formula, space group, case, functional, result
Mg2Sn5S5Se2, R3m, -1.6% biaxial strain in the (10-10) plane, hybrid DFT (HSE06), electronic DOS in a window of about ±0.4 eV centered on the Fermi energy 0.035 states/eV per atom
Ba8LaYN10, P4, -, MACE-MPA-0 (machine-learned potential), ΔHf -0.2 eV atom⁻¹
Hf3Ga2, P4/mbm, +1% biaxial strain in the (001) plane, hybrid DFT (HSE06), electronic DOS in a window of about ±0.2 eV centered on the Fermi energy 0.812 states/eV per atom; E(ε) − E(0) 1.071 meV per atom; mean in-plane normal stress in the tension-positive convention 0.126 GPa
FePt3Pd8, P2/m, -, EAM (force field), arithmetic mean of the Voigt and Reuss shear moduli 63.15 GPa; Hill-averaged Young's modulus 174.1 GPa; polycrystalline Poisson's ratio ν (Hill average) 0.379; polycrystalline longitudinal sound velocity 4.739 km s⁻¹; transverse sound velocity vt of the polycrystalline aggregate 2.095 km s⁻¹; Debye temperature from elastic constants 289.7 K
HfZrTiSiS8, I-4, -, DFT (PBEsol), volume per atom 19 A^3/atom
CuCdGaS3, Cm, -, r2SCAN+D3(BJ), calculated band gap Eg 0.6 eV
BaAl2GeO6, R-3, -, DFT (PBEsol), arithmetic mean of the Voigt and Reuss shear moduli 58.03 GPa; Hill-averaged Young's modulus 149.7 GPa; stiffness matrix element C11 290.1 GPa; stiffness matrix element C12 78.21 GPa; stiffness matrix element C13 35.64 GPa
PbZnTe2, I-42d, -, optPBE-vdW, volume per atom 38 A^3/atom
W2Si3C5, Imm2, +3% uniaxial strain parallel to [010], MACE-MPA-0 (machine-learned potential), volume per atom 12 A^3/atom
HgGaCl4, P-1, +1.2% uniaxial strain parallel to [100], rev-vdW-DF2, volume per atom 27 A^3/atom
In5Te6, C2/m, -, r2SCAN+rVV10+SOC, volume per atom 30 A^3/atom
Nb2VMo, P4/mmm, -, DFT (PBEsol), volume per atom 16 A^3/atom